Computed values

With DFT (r2SCAN), we obtain for the (001) monoclinic ZnTlRbSiTe4 surface (C2/c) a surface energy of 0.12 J/m2.
Calculations on the (110) tetragonal AlCuSi2As4 surface (I-4) with DFT (r2SCAN) (remark: perhaps lowered by a distortion) yield a surface energy of 0.86 J/m2.
With DFT (r2SCAN), we obtain for the (001) surface of Ca4Nd2Sn2CO (P4/mmm) a surface energy of 0.96 J/m2.
Calculations on the (001) tetragonal In5HgZrLu surface (P4/mmm) with DFT (r2SCAN) yield a surface energy of 0.79 J/m2.
With DFT (r2SCAN), we obtain for the (010) surface of Si16BC14N (P1) a surface energy of 2.82 J/m2.
With r²SCAN+rVV10, we obtain for the (113) orthorhombic Al2O surface (Fmmm) a surface energy of 0.56 J/m2.
With DFT (r2SCAN), we obtain for the (10-10) trigonal Cu2AsPS2 surface (P31) (remark: may be polar) a surface energy of 0.50 J/m2.
Calculations on the (112) tetragonal Al2HfSi surface (I4/mmm) with DFT (r2SCAN) yield a surface energy of 1.26 J/m2.
Calculations on the (010) monoclinic BiBO3 surface (Cc) with DFT (r2SCAN) yield a surface energy of 0.65 J/m2.
Calculations on the (20-1) surface of K2PrSbS4 (C2) with DFT (r2SCAN) yield a surface energy of 0.32 J/m2.
Calculations on the (110) surface of Lu3TaO7 (C2221) with DFT (r2SCAN) yield a surface energy of 1.25 J/m2.
With DFT (r2SCAN), we obtain for the (211) orthorhombic AlZnNi3Ge5 surface (Immm) (no spin) a surface energy of 0.88 J/m2.